Calculated properties

Calculations on FeIr2Ni8 (C2/m, No. 12) with BLYP yield a magnetic moment of 0.74 μB/atom.
With SevenNet-0 (machine-learned potential), we obtain for the (001) face of K2IrO4 (C2/m, No. 12) (t_film = 17.4 Å) an E_surf of 0.39 J/m².
Calculations on Pb substituting for Si in Ir3Si (I4/mcm) (1 in 8) with r²SCAN yield a substitutional energy of 4.19 eV.
Calculations on germanium incorporated on the tin sublattice (Ge_Sn) in AuIn3SnSb (Pmm2, No. 25) (1 out of 4) with OFR2 yield a density of states N(E) averaged over approximately EF ± 0.4 eV of 0.489 states/eV per atom.
Calculations on Sc6Ir5Pt (Cmmm, No. 65) with HSE (remark: doubtful: it includes the strain energy of another functional's geometry) yield a formation energy from the elements of -1.24 eV per atom.
Calculations on the (110) face of LaNiBi (F-43m, No. 216) (t_film = 7.0 Å) with HSEsol yield an E_vac − E_VBM of 3.64 eV.
Calculations on a neutral zinc-site vacancy (V_Zn) (4-fold site) in SrZn3Ga (I4mm, No. 107) (25-atom supercell, referenced to the pure elements) with PET-OMat-S (machine-learned potential) yield a defect formation energy of 0.70 eV.
Calculations on a neutral zinc-site vacancy (V_Zn) (site 2 of 6) in BePbZn6S8 (Cm, No. 8) (32 atoms per supercell) with EV93 yield a theoretical largest energy gap near the Fermi level of 1.208 eV and a theoretical E_LUMO − E_HOMO of 0.000 eV.
With r²SCAN, we obtain for Si4GeSn3 (Pmm2, No. 25) a density of states N(E) averaged over approximately EF ± 0.4 eV of 0.048 states/eV per atom.
With HSE, we obtain for a neutral cobalt-site vacancy (V_Co) (site 2 of 2) in Co4PtNi3 (Pmma, No. 51) (32-atom supercell, referenced to the pure elements) (remark: doubtful: it includes the strain energy of another functional's geometry) a defect formation energy of 1.54 eV.
With r2SCAN+D3(BJ), we obtain for a neutral boron-site vacancy (V_B) (site 1 of 2) in johachidolite CaAlB3O7 (48 atoms per supercell) a M_tot per cell of 3 μB and a maximum spin magnetic moment on a single atom of 0.510 μB.
With HSE, we obtain for a neutral platinum-site vacancy (V_Pt) (next to 8 Pt and 4 Y) in YCrPt6 (P4/mmm, No. 123) (32 atoms per supercell) (remark: doubtful: the cells may be in different spin or electronic states, so their differences needn't come from the stated change) a density of states N(E) averaged over approximately EF ± 0.4 eV of 0.497 states/eV per atom, a spin polarisation in the vicinity of the Fermi level of 23.67 % and a M_tot per cell of 8.941 μB.
With HISS, we obtain for the (010) face of SnGeTe2 (Cm, No. 8) (t_film = 6.4 Å) an electron affinity χ of 4.21 eV.
Calculations on a (001) film of Ag4SnSe5 (about 8 Å thick, with Ti for the outermost Sn) with GGA-PBEsol yield a density of states N(E) averaged over approximately EF ± 0.2 eV of 0.422 states/eV per atom.
Calculations on the (11-20) face of MgPt2Ga (P63/mmc, No. 194) (t_film = 10.6 Å) with HSE (remark: doubtful: it includes the strain energy of another functional's geometry) yield an E_surf of 1.32 J/m².
Calculations on TiNbPd14 (Cmmm, No. 65) with GGA-PBEsol (remark: doubtful) yield a density of states N(E) averaged over approximately EF ± 0.4 eV of 0.772 states/eV per atom.
Calculations on the (100) face of AgTlI2 (I4/mcm, No. 140) (t_film = 8.2 Å) with r2SCAN+SOC yield an E_vac − E_VBM of 6.04 eV.
Calculations on the (100) face of RhNi3 (Pmmn, No. 59) (t_film = 8.2 Å) with r2SCAN+rVV10 yield a magnetic moment of 0.90 μB/atom.
With HSE, we obtain for the (110) face of Mn2RuSn (F-43m, No. 216) (t_film = 8.6 Å) a density of states N(E) averaged over approximately EF ± 0.2 eV of 0.344 states/eV per atom, a spin polarisation in the vicinity of the Fermi level of 5.13 % and a maximum spin magnetic moment on a single atom of 4.160 μB.
With GGA-PBEsol, we obtain for a neutral Mo vacancy in WMoSi2 (P4mm) (32-atom cell) a density of states N(E) averaged over approximately EF ± 0.4 eV of 0.374 states/eV per atom.
Calculations on the (010) face of FeNb2O6 (C2/m, No. 12) (t_film = 3.7 Å) with HSE yield an E_vac − E_VBM of 5.83 eV.
With GAM, we obtain for the (110) face of TiTaNbRh (F-43m, No. 216) (t_film = 8.9 Å) a work function Φ of 4.21 eV.
With HSE, we obtain for the (110) surface of Hf2RhZn (P4/mmm) (4.6 Å film) a theoretical VBM–CBM gap of 0.00 eV.
Calculations on Ti3PN (Cmcm, No. 63) with GGA-PBEsol yield a lowest zone-center optical phonon frequency (negative if imaginary) of 188.9 cm-1.